We ran transition-state theory on optB88-vdW//r²SCAN+rVV10 on MoCl5 adsorbed on a full inhibitor layer of acetylacetone (enol) (bound by Hacac → C5H7O2* + ½ H2; 2.7 per nm²) on clean Co(0001) (1.47 nm² supercell, gas pressure 10 Pa) (remark: not checked against measurements; each molecule is taken to wait as the bound ion; the adsorbed precursor is ionized, so this holds only at about one per cell; the inhibitors move aside, over an unknown barrier; with estimated vibrations) and found that its log10 of the equilibrium fractional coverage by the intact molecule at 400 °C, ignoring reactions is -1.1.
When an isolated pair of neutral Zr and Tl atoms (lowest electronic state found, spin-unrestricted) is calculated with scalar-relativistic r²SCAN, the ⟨S²⟩ value at R = 0.35 Å is 0.75, the ⟨S²⟩ value at R = 0.4 Å is 3.89, the ⟨S²⟩ value at R = 0.45 Å is 15.75, the ⟨S²⟩ value at R = 0.5 Å is 3.76, the ⟨S²⟩ value at R = 0.6 Å is 3.77 and the ⟨S²⟩ value at R = 0.7 Å is 3.76.
When the gas-phase dissociation TaCl5(AsH3)⁺ (in loosely held pieces) → TaCl4(AsH3)⁺ + Cl is calculated with ωB97M-V//ωB97X-D3(BJ) (remark: not checked against measurements; DFT may falsely share the charge between the ion's pieces), the E_diss at 0 K is 1.24 eV.
We ran r²SCAN on r²SCAN+rVV10 geometries on the reaction Si-O + H2O → Si-OH + H-O of one molecule with one Si-O bond in borophosphosilicate glass (Si28B6P4O75, B:P:Si = 3:2:14) (for one 1.62 Å Si–O bond chosen for its low-energy transition state, attacked Si coordinated by 4 O, leaving O by 2 Si, Si–O–Si angle 144°) (remark: barely checked against measurements; the glass is a bond-switching model; probably about 0.2 eV too low, to judge by coupled cluster on molecules) and found that its reaction barrier measured from the free molecule and the empty glass is 0.61 eV and its activation barrier ΔE‡ referenced to the molecule's most stable precursor state at the bond is 0.91 eV.
We ran HSE06 on polar orthorhombic (Pca21) ZrO2 with Sc on 12.5% of the cation sites and Ta on 12.5% of the cation sites (stress-free, one quasi-random Zr24Sc4Ta4O64 cell) (remark: not checked against measurements) and found that its computed energy band gap (counting any defect levels) is 5.2 eV.
When the gas-phase dissociative electron attachment e⁻ + HiPr-amd → (CH3)2CHNC(CH3)NH⁻ + iPr (parent molecule: N,N'-diisopropylacetamidine) is calculated with PBE0-D3(BJ)//ωB97X-D3(BJ) (remark: not checked against measurements), the thermochemical threshold at 0 K is 1.39 eV.
When substitutional P on W sites at the (112)[1-10] symmetric tilt grain boundary of C11b-WSi2 (0.82 nm² per solute atom) is calculated with r2SCAN (remark: not checked against measurements; the solute relaxes over 1 Å off that site), the energy of the solute at its most stable segregation site minus that on a substitutional site in bulk WSi2 is -2.57 eV.
When the aqueous oxidation of the Si-Si bond of Si(SiH3)3-SiH3 (a cluster model of silicon) by HO2⁻ (3 further explicit waters, etchant at 1 mol/L, multistep oxidation) is calculated with ωB97M-V/SMD//B3LYP-D4 (remark: this method missed its lab check; a structure keeps a stray imaginary mode), the electronic complexation energy (reactant complex minus separated reactants) is -32.2 kJ mol⁻¹.
When an intermediate of the gas-phase ligand exchange AlH(CH3)2 + BH3 → AlH2(CH3) + BH2CH3 (singlet, with both the old and the new bonds) is calculated with ωB97X-D3(BJ), the entropy with respect to the infinitely separated reactants (298 K, 1 bar) is -161.6 J/(mol K), the Al–B bond length (additional bond between the reactants) is 2.17 Å, the Al-B MBO (additional reactant–reactant bond) is 0.35 and the Hirshfeld charge of the first reactant fragment is 0.22 e.
When the reaction Mo(MeCp)(CO)2(NO) → O* + C8H7MoNO2* (Mo(MeCp)(CO)2(NO) = dicarbonyl(methylcyclopentadienyl)(nitrosyl)molybdenum) at a full inhibitor layer of butanethiol (bound by BuSH → C4H9S* + ½ H2; 5.6 per nm²), less one molecule per cell, on clean TiN (100) facet (1.78 nm² supercell, gas pressure 10 Pa) is calculated with transition-state theory on r²SCAN+rVV10 (remark: not checked against measurements; an unconfirmed saddle; the product can fall back, so it assumes a further step that takes 1 s; the reference layer relaxed to a lower form; with estimated vibrations), the base-10 logarithm of the per-site net rate in s⁻¹ at 150 °C, assuming no competing reactions is -18.8, the base-10 logarithm of the per-site net rate in s⁻¹ at 250 °C, assuming no competing reactions is -16.1 and the base-10 logarithm of the per-site net rate in s⁻¹ at 350 °C, assuming no competing reactions is -15.8.
When a single F-for-O substitution in amorphous-phase InGaZnO4 (O site with Zn–O = 1.91 Å and In–O = 2.16, 2.16, 2.29 Å before defect formation) is calculated with HSE06 (remark: a learned potential made the glass; not checked against measurements; one site in one model; includes a lasting rearrangement of the glass), the (+/-) transition level below the conduction band is -1.06 eV.
We ran r²SCAN+rVV10//rev-vdW-DF2 on ScCl3* dissociation to ScCl2* + Cl* on the Al3Sc(111) surface exposing both Al and Sc (remark: this method puts whole depositions too far uphill) and found that its reaction energy relative to isolated adsorbed species, without coadsorbate interactions is 0.67 eV.
We ran B2GP-PLYP-D3(BJ)//ωB97X-D3(BJ) on the gas-phase dissociative ionization e⁻ + SnI2 → SnI + I⁺ + 2 e⁻ (remark: not checked against measurements) and found that its thermochemical threshold at 0 K is 12.97 eV.
We ran HSE06 on r²SCAN+rVV10 geometries on polar orthorhombic (Pca21) ZrO2 with Gd on 3.12% of the cation sites, Ga on 3.12% of the cation sites and compensating vacancies on 1.56% of the O sites (stress-free, one quasi-random Zr30GdGaO63 cell, uniform polarization reversal through the tetragonal structure) (remark: not checked against measurements) and found that its polarization switching barrier is 21.7 meV per formula unit.
We ran r2SCAN on extra H atom at an interstitial site near the amorphous Al2O3/amorphous In3GaZn2O8 interface (0.2 Å inside a-Al2O3 from interface 2, coordinated by 1 O (q = +1) or 1 Ga (q = -1)) (remark: one site in one model; one charge is only metastable; the same calculation in HSE06 missed its lab check) and found that its defect level (+1/-1) above E_V of a-In3GaZn2O8 is 2.47 eV.
We ran ωB97M(2)//PBE0-D3(BJ) on the gas-phase reaction [Be(NH2)2]2 → 2 Be(NH2)2 (remark: not checked against measurements) and found that its 298 K dissociation enthalpy is 202.7 kJ mol⁻¹.
We ran PBE0-D3(BJ)/SMD//B3LYP-D4 on the reaction HF + SiH2(OH)(SiH3) → SiH2F(SiH3) + H2O in aqueous solution (1 molar in pure water, molecules treated as undissociated, explicit solvent omitted) (remark: checked against only a few measurements; the continuum hydrates HF too weakly) and found that its ΔG of reaction (25 °C) is -30.2 kJ mol⁻¹.
When a Ga atom (with a share of the trapped electrons; neighbours O at 1.91, 1.98, 2.00 and 2.13 Å; nearest metal Ga at 2.67 Å; 1.66 Å from the defect) at an O vacancy (charge 0; the missing O was bonded to 1 In and 2 Ga; nearest metals Ga at 1.3 Å, Ga at 1.7 Å, In at 2.5 Å, Ga at 3.1 Å and Ga at 3.4 Å) in amorphous 1:4:1 indium-gallium-zinc oxide is calculated with r2SCAN (remark: such values missed their lab check; a learned potential made the glass), the ⁷¹Ga quadrupole coupling C_Q (eQV_zz/h) is -8.8 MHz and the quadrupolar asymmetry is 0.86.
When gaseous V(NEtMe)2⁺ (triplet, cation of: bis(ethylmethylamido)vanadium) is calculated with ωB97M-V//ωB97X-D3(BJ) (remark: the singlet is spin-contaminated, so the true gap is probably about twice this), the E_el(S = 0) − E_el(S = 1) is 0.44 eV.
We ran HSE06 on a N_O center in polar orthorhombic HfO2 (Pca21) (charge +2, spin 1/2, on the O site with 3 Hf at a mean 2.10 Å, about C1 symmetry, nucleus: O with 1 N at 1.39 Å and 3 Hf at 2.21 to 2.42 Å, 1.39 Å from the atom with the most spin) (remark: the electron may be partly the host's own) and found that its oxygen-17 hyperfine interaction tensor eigenvalue closest to zero is 10.1 MHz, its ¹⁷O HFC principal value A_ii (second largest in magnitude) is 13.7 MHz, its ¹⁷O principal hyperfine coupling constant (largest in magnitude) is -61.3 MHz and its core spin-polarisation contribution to A_iso(¹⁷O) is 18.1 MHz.
When the aqueous cleavage of the Si-As bond of SiH2(OH)-AsH2 (a cluster model of arsenic-doped silicon) by HF2⁻ (explicit solvation by 3 further H2O, 1 mol dm⁻³ etchant, by an associative mechanism) is calculated with ωB97M-V/SMD//B3LYP-D4 (remark: this method missed its lab check; the change with temperature is unreliable), the maximum Gibbs energy rise from the reactants or any minimum to a later transition state at 80 °C is 53.1 kJ mol⁻¹ and the log10(k_Eyring/s⁻¹) per bond at 80 °C with 1 mol/L etchant is 5.0.
We ran r²SCAN on r²SCAN+rVV10 geometries on an F atom (bonded to 3 Ru of the surface) of reacted SF4 (split into F3S (on Ru) and F (on Ru)) on clean Ru(0001) (0.99 nm⁻² coverage) (remark: other products may be lower) and found that its Bader charge on F in the ground state is -0.65 e, its Bader charge of F with the core hole (hole charge included) is -0.05 e and its Bader electrons gained by the adsorbate upon core-hole creation (overestimates the charge transfer) is 0.46.
When the jump of one host Al atom into a neighboring Al vacancy in HfAl (Cmcm) (4.27 Å jump with fractional vector 0, 0, 1) is calculated with RPBE + a wind-force scattering model (remark: the same calculation in r2SCAN missed its lab check; another atom leaves its site on the way; its sign is often wrong in transition metals), the wind effective valence times resistivity, K, with the current parallel to the atomic jump (negative sign for a wind force along the electron flow) is -73 micro-ohm cm.
We ran harmonic transition-state theory on optB88-vdW//rev-vdW-DF2 on the reaction Mo((CH3)3CN)2(N(CH3)2)2* → Mo((CH3)3CN)(N(CH3)2)2* + (CH3)3CN* on Mo(110) precovered with 9.1 O per nm² (surface cell area 1.75 nm²) (remark: the same calculation in rev-vdW-DF2 missed its lab check on clean surfaces' barriers; the layer rearranges into a higher form than its reference, and a lower one may exist) and found that its log₁₀ of the forward rate constant k_f (s⁻¹) at 200 °C is 9.1, its log₁₀ of the forward rate constant k_f (s⁻¹) at 300 °C is 9.8 and its log₁₀ of the forward rate constant k_f (s⁻¹) at 400 °C is 10.3.
We ran r²SCAN + T-matrix and Boltzmann transport on a Mo_In center in bixbyite In2O3 (Ia-3) (indium site of C2 point symmetry, charge q = +3, scattering from mobile carriers omitted, [defect] = 1 × 10²⁶ m⁻³) (remark: this method missed its lab check on dopants that give free carriers; the defect's scattering is probably a little low) and found that its lattice thermal conductivity at 300 K with defect scattering from force-constant changes only is 10.9 W/(m K).
We ran transition-state theory on ωB97M-V//r²SCAN+rVV10 on the reaction N-H* + ZrCp(NMe2)3 → N-Zr(C5H5)(NMe2)2* + HNMe2 (first ligand exchange) on β-Si3N4(0001) with 6.0 surface NH2 and 6.0 surface NH species per square nanometre (1.50 nm² surface cell) (remark: r2SCAN+rVV10 missed its lab check on barriers) and found that its log10(k/s⁻¹) from the adsorbed state at 100 °C is -1.4, its log10(k/s⁻¹) from the adsorbed state at 200 °C is 1.5, its log10(k/s⁻¹) from the adsorbed state at 300 °C is 3.5 and its log10(k/s⁻¹) from the adsorbed state at 400 °C is 4.8.
We ran scalar-relativistic r²SCAN on a single gas-phase pair of neutral S and Zn atoms (lowest unrestricted SCF solution located) and found that its ⟨S²⟩ value at R = 1.1 Å is 0.00, its ⟨S²⟩ value at R = 1.2 Å is 0.00, its ⟨S²⟩ value at R = 1.3 Å is 0.00, its ⟨S²⟩ value at R = 1.4 Å is 0.00, its ⟨S²⟩ value at R = 1.5 Å is 0.00 and its ⟨S²⟩ value at R = 1.6 Å is 0.00.
When a C atom (in C2H6N; bonded to 3 H and N; C-N 1.46 Å; one of 2 alike) of reacted Sn(NMe2)4 (split into C4H12N2Sn (with no bond to the surface), C2H6N (on Si) and C3H9N (with CH3 from the slab, with no bond to the surface)) on α-cristobalite SiO2(101) with OSiMe3 and OH coverages of 2.4 and 2.4 nm⁻² (0.61 nm⁻² coverage) is calculated with HSE06 ΔSCF on r²SCAN+rVV10 geometries (remark: not checked against measurements; one of several forms of this termination; other products may be lower), the ΔE_B(C 1s) vs. gas-phase Sn[N(CH3)2]4 (C bonded to 3 H and N) is -0.26 eV.
When N(CH3)3 adsorbed on Al/Rh-terminated RhAl(110) is calculated with RPBE//rev-vdW-DF2 (remark: the same calculation in rev-vdW-DF2 missed its lab check), the adsorption energy (negative values indicate binding) is -0.12 eV and the E_f [CH4(g)/NH3(g)/H2(g) reference] is 3.05 eV.
We ran HSE06 on vacancy-assisted diffusion of substitutional Sb on As sites in CuAu-I ordered In0.5Ga0.5As (P-4m2) (an ordered alloy, path: the lowest for long-range travel, charge +1) (remark: a rival form or path lies close; not checked against measurements) and found that its pressure derivative of the migration barrier, dE_m/dP is 2.1 Å3, its biaxial strain sensitivity of the activation energy for migration, (001) plane, tension positive is 60 meV/%, its minimum strain derivative of the migration barrier over orientations, for tensile strain under uniaxial stress along [100] of the tetragonal cell is -10 meV/% and its largest (most positive) strain coefficient of the migration barrier over all orientations, uniaxial tension along tetragonal [100] is 69 meV/%.
We ran r²SCAN+rVV10 on wurtzite Ga0.75Sc0.25N alloyed with In at 4.17% of the cation sites (relaxed lattice parameters and positions (zero stress), one Ga34Sc12In2N48 SQS, no configurational averaging) (remark: the same calculation in HSE06 missed its lab check) and found that its computed energy band gap (counting any defect levels) is 2.7 eV.
We ran HSE06-D3//r²SCAN+rVV10 on Hf(NMe2)4 adsorbed on fluorinated rutile TiO2(110), with 5.2 terminal F and 5.2 bridging F per nm² (coverage 0.87 per nm², reacted: its Hf on 2 F, rearranged, and in the adsorbate 1 Hf-N and 1 C-H bonds opened and 1 N-H and 1 C-N bonds formed) (remark: not checked against measurements; electrons probably enter the slab's conduction band, so it's sensitive to the cell and method; depends on the slab's thickness; the surface is metastable, as it has a lower form; other products may be lower) and found that its energy change on reactive adsorption of the gas-phase molecule (negative if exothermic) is -4.28 eV.